First-principles data

| Crystal | Space group | System | Theory | Remark | Relaxation volume ΔV$_{rel}$ of the +2 charge state, Fermi energy at the valence band edge [Å³] | Relaxation volume in charge state +2 with the Fermi level at the conduction band minimum [Å³] | Gradient of formation energy against tensile biaxial strain, (001) plane, charge +2, p-type limit (E$_F$ at VBM) [meV/%] | Rate of change of formation energy with axial tensile strain, stress applied along [100] only, charge +2, electron chemical potential at the valence band maximum [meV/%] |
|---|---|---|---|---|---|---|---|---|
| beta-Ga$_2$O$_3$ | C2/m | defect pair of fluorine on the oxygen site and nitrogen on the oxygen site ($\mathrm{F_{O}}$–$\mathrm{N_{O}}$), charge-state-specific ground-state geometry | HSE06 | the pair may not be bound; not checked against measurements | 5.4 | 20.3 | -227 | -95 |